Boltzmann equation in r2SCAN gives rhombohedral CdGe4Si4S (R3m, No. 160) (temperature: 300) a mean lattice thermal conductivity in r2SCAN at 300 K of 17.7 W/(m K), a lattice thermal conductivity in its worst direction at 300 K by the Boltzmann equation in r2SCAN of 6.88 W/(m K), a ratio of the best direction's lattice thermal conductivity to the worst's at 300 K by the Boltzmann equation in r2SCAN of 3.36, a mean width of the phonons, as a share of their frequency, at 300 K by the Boltzmann equation in r2SCAN of 0.62 % and a share of the lattice thermal conductivity that is tunnelling between modes at 300 K by the Boltzmann equation in r2SCAN of 0.49 %. G0W0 with spin-orbit coupling gives cubic Tl2Si2O5 (Fm-3m, No. 225) a computed band gap of 5.4 eV. r2SCAN+rVV10 predicts that HgCd3Te4 (P-43m) has a shear modulus of 13 GPa and a Young's modulus of 37 GPa. r²SCAN gives hexagonal V4BP3 (P63/mmc, No. 194) a volume of 12 Å³/atom.